Simulation summary

hybrid DFT (HSE06) gives Mg3Rh2Si3 (No. 62) a computed band gap of 0.00 eV.